According to N12, Cs2SiH6 (110) in Fm-3m (8.9 Å slab) (remark: doubtful: it includes the strain energy of another functional's geometry) has a γ_surf of 0.13 J/m².

According to HSE06, La2Zn2In (100) in P4/mbm (10.8 Å slab) (remark: doubtful: it includes the strain energy of another functional's geometry) has a γ_surf of 0.92 J/m².

According to HSE06, ScIrCoSn (110) in F-43m (4.4 Å slab) (remark: doubtful: it includes the strain energy of another functional's geometry) has a γ_surf of 1.55 J/m².

At the PBEsol level, TaW3 (010) in Immm (6.7 Å slab) shows a γ_surf of 3.53 J/m².

According to SevenNet-l3i5 (machine-learned potential), Hf2MnB2 (101) in P4/mbm (5.8 Å slab) has a γ_surf of 2.89 J/m².

At the HSE06 level, VHfTaO6 (100) in P4_2nm (7.1 Å slab) shows a γ_surf of 1.26 J/m².

At the PET-MAD-S 1.6 (machine-learned potential) level, the (110) surface of PbHfO3 in C2/m (11.2 Å film) shows a γ_surf of 0.62 J/m².

According to r2SCAN, Y2Zn6Ge3 (10-10) in P-62m (19.4 Å slab) has a γ_surf of 1.17 J/m².

At the WC level, Ru2RhAl3 (10-10) in P-3m1 (7.3 Å slab) (remark: doubtful: it includes the strain energy of another functional's geometry) shows a γ_surf of 3.01 J/m².

According to N12, Sc5Bi4Te (100) in I4/m (9.3 Å slab) (remark: doubtful: it includes the strain energy of another functional's geometry) has a γ_surf of 0.65 J/m².

According to PBEsol, Hf2AlN (11-20) in R-3m (4.7 Å slab) has a γ_surf of 2.11 J/m².

According to AM05, MgSc2Au4In (11-20) in R-3m (4.7 Å slab) (remark: doubtful: it includes the strain energy of another functional's geometry) has a γ_surf of 1.25 J/m².

At the PBEsol level, Pt3Ag2 (10-11) in R-3m (9.6 Å slab) shows a γ_surf of 1.83 J/m².

At the vdW-DF level, Pd8Al (001) in I4/mmm (5.8 Å slab) (remark: doubtful: it includes the strain energy of another functional's geometry) shows a γ_surf of 1.39 J/m².

At the LDA level, BaGeAs (11-20) in P-6m2 (18.3 Å slab) shows a γ_surf of 0.42 J/m².

At the PBEsol level, SrRuIrSi2 (100) in I-4m2 (12.5 Å slab) shows a γ_surf of 1.95 J/m².